First-principles data

Compound, Space group, Case, Method, Remark, Result
α-cristobalite SiO2 (101) with silanol number αOH = 4.9 nm⁻² (single silanols), -, "surface O atom (bonded to Si, and to Si of the adsorbate; level with the adsorbate-free surface's top heavy atom) beside the adsorbed product of the step O-H* + SiMe2(NMe2)2 → O-SiMe2(NMe2)* + HNMe2, surface concentration Γ = 0.61 nm⁻²", r2SCAN on r2SCAN+rVV10 geometries, the product may have lower forms, "Bader charge of O (ground state) -1.63 e; Bader charge of O (with the core hole, counting its charge) -0.91 e"
Li2Ga, #63, "DFT-r2SCAN optimised structure, c0 < a0 < b0", r2SCAN+SOC + Boltzmann transport with a constant mean free path, the same calculation in r2SCAN missed its lab check; a component's sign depends on the scattering that is assumed, ordinary weak-field Hall coefficient at 295 K (negative if electron-like) (field along a) 3.00 ×10⁻¹⁰ m³/C; ordinary weak-field Hall coefficient at 295 K (negative if electron-like) (field along b) 1.23 ×10⁻¹⁰ m³/C; ordinary weak-field Hall coefficient at 295 K (negative if electron-like) (field along c) -0.255 ×10⁻¹⁰ m³/C; ordinary weak-field Hall coefficient at 295 K (negative if electron-like) (averaged over directions) 1.32 ×10⁻¹⁰ m³/C
the reaction C2H2* → 2 CH* on Ir(111) precovered with 15.5 Zn per nm², -, 1.03 nm² cell, rev-vdW-DF2, the saddle has no imaginary mode on a rigid slab, C-C distance in the transition state (breaking bond) 2.53 Å; net Bader charge on the adsorbate in the transition state -1.36 e; zero-point correction to the forward barrier -0.09 eV
Al(C2H5)2Cp adsorbed on Al/Ni-terminated NiAl(110), -, -, RPBE//rev-vdW-DF2, "the same calculation in rev-vdW-DF2 missed its lab check; some starts fell apart, so it may be short-lived", "formation energy (against Al(C2H5)2Cp(g)) 0.54 eV; formation energy (against Al(s), CH4(g) and H2(g)) 10.28 eV"
a-In-Zn-O (cation ratio In:Zn = 5:1), -, "O atom (bonded to 3 In and 1 Zn at 2.11 to 2.26 Å), quenched structure 2, no defects", LAK on r2SCAN geometries, such values missed their lab check; a learned potential made the glass, quadrupole coupling C_Q of ¹⁷O -1.31 MHz
NbB2, #191, -, r²SCAN, -, mean Bader charge of Nb 1.42 e; mean Bader charge of B -0.71 e
hydrogen-terminated silicon (100)-(2×1) with one hydrogen atom at each end of every dimer, -, "gain peak (mostly the antisymmetric deformation of CH3 bonded to N) in the infrared difference spectrum (after less before, reacting groups only, field normal to the surface, 20 cm-1 line width) of the step Si-H* + HfCp(NMe2)3 → Si-Hf(C5H5)(NMe2)2* + HNMe2, supercell cross-section 1.2 nm²", r2SCAN+rVV10, "not checked against measurements; this method's intensities are noisy on Si and Ge, and weak ones by twofold or more; the product may have lower forms", "infrared intensity gained (per cell, as that of one line of the same height) 1.7 km/mol"
the reactant complex of the gas-phase reaction Al(CH3CH(CH3)O)(CH3)2 + Si(O)(OSiH3)3 → Al(CH3CH(CH3)O)(CH2)(CH3) + Si(OH)(OSiH3)3, -, "doublet; second reactant: a molecular model of a non-bridging oxygen, which is an Si-O radical; surface modeled: silica", ωB97X-D3(BJ), -, C-H distance (bond that the reaction breaks) 1.09 Å; C-H Mayer bond order (bond that the reaction breaks) 0.93; O-H distance (bond that the reaction forms) 2.97 Å; O-H Mayer bond order (bond that the reaction forms) 0.00
reaction cyclo[CH(Si)CHCHCHCH]* → (Cp)* + Si* on Si-terminated ZrSi2(021) (axes c < a < b), -, -, harmonic transition-state theory on RPBE//rev-vdW-DF2, the saddle has no imaginary mode on a rigid slab, "log10 of the forward rate constant in s⁻¹ (200 °C) 7.0; log10 of the forward rate constant in s⁻¹ (300 °C) 7.9; log10 of the forward rate constant in s⁻¹ (400 °C) 8.5; log10 of the backward rate constant in s⁻¹ (300 °C, per site at unit coverages) 9.2"
underdense amorphous InGaZnO4 of density 5.53 g/cm³, -, "O vacancy (charge +1; the missing O was bonded to 2 In and 1 Ga; nearest metals Ga at 1.8 Å, In at 2.4 Å, In at 3.0 Å, Zn at 3.1 Å and In at 3.4 Å)", HSE06, not checked against measurements; a learned potential made the glass; it may ionize in a larger cell, energy relative to the mean of the two neighbouring charge states (positive if this form is never stable) 1.05 eV
α-Al2O3, #167, "Si hopping between interstitial positions, path: the lowest for long-range travel, charge +4", PBEsol, depends on the cell's size; not checked against measurements, migration barrier 2.73 eV
reaction SiF* → F* + Si* on Si/Ti-terminated C54-TiSi2(131) (axes a < b < c), -, -, optB88-vdW//rev-vdW-DF2, not checked against measurements, reaction energy (each species adsorbed separately) -0.91 eV
gas-phase reaction HfCp2Cl2 + HOSiH2OSiH2OH → Hf(OSiH2OSiH2OH)Cp2Cl + HCl, -, second reactant: a molecular model of a pair of neighbouring silanols; surface modeled: silica, r2SCAN-D4//ωB97X-D3(BJ), not checked against measurements, reaction enthalpy at 298 K -13.4 kJ/mol
chlorinated monoclinic HfO2(-111) bearing 2.3 terminal Cl nm⁻² and 6.9 bridging Cl nm⁻², -, "etch step *HfCl3 + *O + HF(g) + H2O(g) → *HfCl3-F + *O-H + H2O(g) (HF splitting its H-F bond over HfCl3 and O, with H2O as the proton's relay), 1.31 nm^2 surface supercell", rev-vdW-DF2//r2SCAN+rVV10, not checked against measurements; a barrierless path may exist; a better way to the gas may need less; a higher saddle may lie on the way; a lower path may exist; includes the strain of a crowded layer; the products lie above the transition state; the saddle covers only a later part of the step, "overall barrier (largest rise from any state to a later one, desorption included) 1.28 eV"
elementary step O2* → 2O* on Ru(0001) in the presence of 2.5 acac* per nm², -, "1.59 nm² cell, acac: acetylacetonate", RPBE//rev-vdW-DF2, "the barrier may be far too high, as the top wasn't joined to the reactant; no saddle, as the path falls straight to the products; the top lies below the separated reactants or products", energy of the proposed path's top above the separately adsorbed products 3.72 eV
monoclinic ZrO2, -, "substitutional C on the O site next to the H interstitial (C_O–H_i), charge +3, at a 3-fold site of O, C1 symmetry, atom: the defect's H, with 1 C and 1 Zr as neighbours", r²SCAN, -, bond angle C-H-Zr 98 degrees